At the r2SCAN on HSE06 geometries level, In-site Tc in bixbyite In2O3 (S = 1/2 center of charge +3 and roughly C2 symmetry, on the In site coordinated by 6 O at 2.19 Å on average) shows a spin population summed over all In atoms of 0.03 electrons, a spin population summed over all O atoms of 0.21 electrons and a spin population summed over all Tc atoms of 0.76 electrons.